{"compound": "alpha-gallium nitride", "system": "O_N-Li_Ga complex, in its lowest form at each charge", "method": "r2SCAN meta-GGA", "remark": "not checked against measurements", "Ω_rel for q = -1 with EF at the valence-band maximum [Å3]": 0.0, "relaxation volume in charge state -1 with the Fermi level at the conduction band minimum [Å3]": -5.7, "strain derivative of the defect formation energy, dE_f/dε, for biaxial tension in the (001) plane, q = -1, EF at the VBM [meV/%]": 14, "lowest slope of formation energy vs. tensile strain among defect orientations, uniaxial stress along [100], charge -1, Fermi level at the valence band maximum [meV/%]": 3, "strain coefficient of the formation energy (tension positive) for uniaxial loading along [100] with free lateral relaxation, most positive over orientations, charge -1, Fermi level at EV [meV/%]": 9}
{"compound": "Rh₂LaSi₂", "space_group": "I4/mmm, no. 139", "system": "r2SCAN structure", "method": "r2SCAN meta-GGA", "ρ₀λ product along a (constant mean free path approximation) [×10⁻¹⁶ Ω m²]": 19.9, "c-axis ρ₀λ figure of merit in the constant-mean-free-path approximation [×10⁻¹⁶ Ω m²]": 11.1, "ρ×λ figure of merit (constant mean free path, from the isotropic average of the conductivity tensor) [×10⁻¹⁶ Ω m²]": 15.8}
{"compound": "gas-phase reaction NiBr2 + NH3 → NiBr(NH2) + HBr", "method": "ωB97M(2)//PBE0-D3(BJ)", "remark": "not checked against measurements; the saddle lies below the separated products; the barrier from the reactants' complex may be much higher", "one-step activation enthalpy at 298 K relative to the separated reactants [kJ mol⁻¹]": 91.7}
{"compound": "first transition state in the aqueous cleavage of the Si-O bond of SiH2(OH)-OSiH3 (a cluster model of hydrogen silsesquioxane) by F⁻", "system": "3 further explicit waters, etchant at 1 mol/L, associative path; at this point: Si-F forms", "method": "ωB97M-V/SMD//B3LYP-D4", "Si-O WBO (bond to leaving group)": 0.65, "net atomic charge of the silicon centre from intrinsic atomic orbitals [e]": 1.39, "charge of the departing O atom in the intrinsic atomic orbital basis [e]": -1.04, "Si-F Wiberg bond order (forming bond)": 0.15}